## lithium selenide (space group No. 71), neutral Cu interstitial defect, Li-rich chemical potentials, 24 atoms per supercell, biaxial ε∥ = +0.5% in (110)
SevenNet-l3i5 (machine-learned potential) results
formation energy E_f: 1.81 eV

## CPb3Si2 (space group No. 119), neutral vacancy on the Pb sublattice (next to 4 Si), 30-site supercell, all Δμ = 0 relative to the elemental phases
PBE results
remark: doubtful: it includes the strain energy of another functional's geometry
formation energy E_f: -0.94 eV

## Ta2NbN3 (tantalum niobium nitride) (space group No. 25), neutral vacancy on the N sublattice (site 2 of 4), 24-site supercell, all Δμ = 0 relative to the elemental phases
PBE results
remark: doubtful: it includes the strain energy of another functional's geometry
formation energy E_f: 3.49 eV

## CNTa2W2 (space group No. 10), neutral Ta self-interstitial, 24-site supercell, all Δμ = 0 relative to the elemental phases
r2SCAN results
remark: doubtful: it includes the strain energy of another functional's geometry
formation energy E_f: 10.04 eV

## Mo2Se7TeW2 (space group No. 156), neutral vacancy on the W sublattice (site 2 of 2), 36-site supercell, all Δμ = 0 relative to the elemental phases
r2SCAN+rVV10 results
remark: doubtful: it includes the strain energy of another functional's geometry
formation energy E_f: 4.97 eV

## CNNb2 (space group No. 25), neutral H interstitial defect, 32-site supercell, all Δμ = 0 relative to the elemental phases
PET-OMat-S (machine-learned potential) results
formation energy E_f: 0.46 eV

## spinel zinc orthostannate, neutral vacancy on the Zn sublattice, 28-site supercell, all Δμ = 0 relative to the elemental phases
r2SCAN results
formation energy E_f: 6.39 eV

## GeSb2Se2Te2 (space group No. 160), neutral Te self-interstitial, 28-site supercell, all Δμ = 0 relative to the elemental phases
rev-vdW-DF2 results
formation energy E_f: 2.14 eV

## alpha-cristobalite silica, neutral vacancy on the Si sublattice, supercell size: 24 atoms, chemical potential limit: Si-rich
LDA results
remark: doubtful
formation energy E_f: 16.47 eV

## Zr-Zn-Ga compound ZrZn2Ga (space group No. 123), neutral vacancy on the Ga sublattice, 32-site supercell, all Δμ = 0 relative to the elemental phases
PET-OMAD-S (machine-learned potential) results
formation energy E_f: 2.38 eV

## Li2AgIn (space group F-43m), neutral Ag vacancy, 32-atom cell, from the pure elements
r2SCAN results
formation energy E_f: 1.19 eV

## trigonal tellurium, neutral H interstitial defect, 27-site supercell, all Δμ = 0 relative to the elemental phases
PBE+D3 results
remark: doubtful: it includes the strain energy of another functional's geometry
formation energy E_f: 1.01 eV

## GeSSe (space group No. 156), neutral S on the Se site (site 1 of 2), 24-site supercell, all Δμ = 0 relative to the elemental phases
PBE+D3(BJ) results
formation energy E_f: -0.34 eV

## Pt-Ga compound Pt2Ga3 (space group No. 164), neutral vacancy on the Ga sublattice (6-fold site), supercell size: 30 atoms, chemical potential limit: Pt-rich
PBEsol results
remark: doubtful
formation energy E_f: 0.37 eV

## Ge5N8Si (space group No. 82), neutral vacancy on the N sublattice (next to 3 Ge), 28-site supercell, all Δμ = 0 relative to the elemental phases
PBEsol results
remark: doubtful
formation energy E_f: 2.48 eV

## Re2Al (space group I4/mmm), neutral Re vacancy, 27-atom cell, Al-rich
SevenNet-l3i5 (machine-learned potential) results
formation energy E_f: 1.54 eV